Compound & Space group & Method & Result \\
\hline
monoclinic ZnNi$_2$As & P2$_1$/c, No. 14 & r²SCAN & Ni–As nearest-neighbor distance 2.28 Å; Ni–Zn nearest-neighbor distance 2.41 Å \\
rhombohedral Ir$_9$LaSr$_2$ & R$\bar{3}$m, No. 166 & r²SCAN & nearest-neighbour Ir–Ir distance 2.58 Å; La–Ir nearest-neighbor distance 3.12 Å; Sr–Ir nearest-neighbor distance 3.17 Å \\
cubic AuNi$_4$Lu & F$\bar{4}$3m, No. 216 & r²SCAN & nearest-neighbour Ni–Ni distance 2.41 Å; Lu–Ni nearest-neighbor distance 2.84 Å; Ni–Au nearest-neighbor distance 2.84 Å \\
monoclinic YLaBa$_2$S$_4$ & P2/m, No. 10 & r2SCAN+rVV10 & Y–S nearest-neighbor distance 2.81 Å; La–S nearest-neighbor distance 2.92 Å; Ba–S nearest-neighbor distance 3.10 Å \\
cubic FeMg$_6$O$_8$ & Fm$\bar{3}$m, No. 225 & r2SCAN+U & Fe–O nearest-neighbor distance 1.91 Å; Mg–O nearest-neighbor distance 2.09 Å \\
TiNb2Sn & Ama2 & r²SCAN & nearest-neighbour Nb–Nb distance 2.62 Å; Ti–Nb nearest-neighbor distance 2.62 Å; Ti–Sn nearest-neighbor distance 2.93 Å \\
triclinic LiNpO$_6$As & P$\bar{1}$, No. 2 & r²SCAN & As–O nearest-neighbor distance 1.67 Å; Np–O nearest-neighbor distance 1.77 Å; Li–O nearest-neighbor distance 2.01 Å \\
triclinic RuPbLi$_2$Cl$_8$ & P$\bar{1}$, No. 2 & r2SCAN+rVV10 & Ru–Cl nearest-neighbor distance 2.30 Å; Li–Cl nearest-neighbor distance 2.34 Å; Pb–Cl nearest-neighbor distance 2.84 Å \\
monoclinic GaRh$_2$As & P2$_1$/c, No. 14 & r²SCAN & Rh–As nearest-neighbor distance 2.42 Å; Rh–Ga nearest-neighbor distance 2.51 Å \\
tetragonal Pt$_4$Pd$_2$Ca$_2$P & I4/mmm, No. 139 & r²SCAN & Pt–P nearest-neighbor distance 2.27 Å; Pd–P nearest-neighbor distance 2.31 Å; Ca–Pd nearest-neighbor distance 3.00 Å \\
tetragonal VK$_4$S$_4$ & P4$_2$/nmc, No. 137 & r2SCAN+rVV10 & V–S nearest-neighbor distance 2.22 Å; K–S nearest-neighbor distance 3.19 Å \\
monoclinic CdBiRbTe$_3$ & P2$_1$/m, No. 11 & r2SCAN+rVV10 & Cd–Te nearest-neighbor distance 2.81 Å; Bi–Te nearest-neighbor distance 2.96 Å; Rb–Te nearest-neighbor distance 3.67 Å \\